Calculated properties

With ωB97M-V/SMD//B3LYP-D4 with 12 explicit outer waters, we obtain for the solution-phase step [Sn(NH3)2(H2O)2]²⁺ + NH3 → [Sn(NH3)3(H2O)2]²⁺ (solvent: water) (remark: this method missed its lab check; the method's mean absolute error on like measurements is 1.8 log units) a lg K for complex formation at 25 °C of 2.1 and a standard reaction free energy ΔG° at 25 °C of -12.1 kJ mol⁻¹. Calculations on the reaction of [Fe(H2O)6]²⁺ with C3H3N2⁻ in water to give [Fe(C3H4N2)(OH)(H2O)4]⁺ and H2O (ligand, in any protonation state: imidazole) with r²SCAN-D4/SMD//B3LYP-D4 with no outer waters (remark: the same calculation in ωB97M-V/SMD missed its lab check; the method's mean absolute error on like measurements is 8.8 log units) yield a lg K for complex formation at 25 °C of 12.8. With ωB97M-V/SMD//B3LYP-D4 with 12 explicit outer waters, we obtain for the reaction [Ba(H2O)9]²⁺ + HPO4²⁻ ⇌ [Ba(HPO4)(H2O)7] + 2 H2O in aqueous solution (ligand, in any protonation state: phosphate) (remark: this method missed its lab check; the method's mean absolute error on like measurements is 1.8 log units) a lg K for complex formation at 25 °C of -1.4 and a standard reaction free energy ΔG° at 25 °C of 7.9 kJ mol⁻¹. With PBE0-D3(BJ)/SMD//B3LYP-D4 with 12 explicit outer waters, we obtain for the reaction of [Ru(H2O)6]²⁺ with CH2N5⁻ in water to give [Ru(CH2N5)(H2O)5]⁺ and H2O (ligand, in any protonation state: 5-aminotetrazolate) (remark: the same calculation in ωB97M-V/SMD missed its lab check; the method's mean absolute error on like measurements is 2.2 log units; a structure keeps a stray imaginary mode) a lg K for complex formation at 25 °C of 12.7. Calculations on the aqueous equilibrium [Zn(SO4)(H2O)5] + SO4²⁻ ⇌ [Zn(SO4)2(H2O)4]²⁻ + H2O (ligand, in any protonation state: sulfate) with ωB97M-V/SMD//B3LYP-D4 with 12 explicit outer waters (remark: this method missed its lab check; the method's mean absolute error on like measurements is 1.8 log units) yield a lg K for complex formation at 25 °C of 1.5 and a standard reaction free energy ΔG° at 25 °C of -8.8 kJ mol⁻¹. With r²SCAN-D4/SMD//B3LYP-D4 with 12 explicit outer waters, we obtain for the aqueous equilibrium [PbF3]⁻ + F⁻ + H2O ⇌ [PbF4(H2O)]²⁻ (remark: the same calculation in ωB97M-V/SMD missed its lab check; the method's mean absolute error on like measurements is 1.9 log units) a lg K for complex formation at 25 °C of -1.2. With ωB97M-V/SMD//B3LYP-D4 with 12 explicit outer waters, we obtain for the reaction [Ni(H2O)6]²⁺ + C2H2O2S²⁻ ⇌ [Ni(C2H2O2S)(H2O)4] + 2 H2O in aqueous solution (ligand, in any protonation state: thioglycolate) (remark: this method missed its lab check; the method's mean absolute error on like measurements is 1.8 log units) a lg K for complex formation at 25 °C of 7.2 and a standard reaction free energy ΔG° at 25 °C of -41.3 kJ mol⁻¹. Calculations on NH3 binding to [Ni(NH3)2(H2O)4]²⁺ in water (giving [Ni(NH3)3(H2O)3]²⁺ + H2O) with PBE0-D3(BJ)/SMD//B3LYP-D4 with 12 explicit outer waters (remark: the same calculation in ωB97M-V/SMD missed its lab check; the method's mean absolute error on like measurements is 2.2 log units) yield a lg K for complex formation at 25 °C of 3.4. With ωB97M-V/SMD//B3LYP-D4 with no outer waters, we obtain for the reaction [Ru(H2O)6]³⁺ + C2F3O2⁻ ⇌ [Ru(C2F3O2)(H2O)5]²⁺ + H2O in aqueous solution (ligand, in any protonation state: trifluoroacetate) (remark: this method missed its lab check; the method's mean absolute error on like measurements is 8.1 log units) a lg K for complex formation at 25 °C of 8.7 and a standard reaction free energy ΔG° at 25 °C of -49.5 kJ mol⁻¹. Calculations on [In(H2O)6]³⁺(aq) + HPO4²⁻(aq) ⇌ [In(HPO4)(H2O)5]⁺(aq) + H2O (ligand, in any protonation state: phosphate) with r²SCAN-D4/SMD//B3LYP-D4 with 12 explicit outer waters (remark: the same calculation in ωB97M-V/SMD missed its lab check; the method's mean absolute error on like measurements is 1.9 log units) yield a lg K for complex formation at 25 °C of 7.3. With ωB97M-V/SMD//B3LYP-D4 with 12 explicit outer waters plus a DLPNO-CCSD(T) correction found without them, we obtain for the reaction of [Zn(H2O)6]²⁺ with C2H2N3⁻ in water to give [Zn(C2H2N3)(H2O)5]⁺ and H2O (ligand, in any protonation state: 1,2,3-triazole) (remark: the same calculation in ωB97M-V/SMD missed its lab check; the method's mean absolute error on like measurements is 2.3 log units) a lg K for complex formation at 25 °C of 4.7. With r²SCAN-D4/SMD//B3LYP-D4 with 12 explicit outer waters, we obtain for the displacement of H2O from [In(C3H4N2)(H2O)5]³⁺ by C3H4N2 to form [In(C3H4N2)2(H2O)4]³⁺ in aqueous solution (ligand, in any protonation state: imidazole) (remark: the same calculation in ωB97M-V/SMD missed its lab check; the method's mean absolute error on like measurements is 1.9 log units) a lg K for complex formation at 25 °C of 3.0.